First-principles data

When a Zn atom (bonded to 3 O; to 4 O without the defect; 1.65 Å from the defect) at an O vacancy holding one H (charge -1; as H on metal; the missing O was bonded to 4 Zn; nearest metals Zn at 1.6 Å, Zn at 1.7 Å, Zn at 1.7 Å, Zn at 2.2 Å and Zn at 3.5 Å) in a-GaZnO (Ga:Zn = 1:5) is calculated with r²SCAN (remark: such values missed their lab check; a learned potential made the glass; metals trap two of the electrons, and in HSE06 such forms are almost never as stable as charge +1), the ⁶⁷Zn C_Q is -12.0 MHz and the asymmetry parameter of the nuclear quadrupole interaction is 0.52.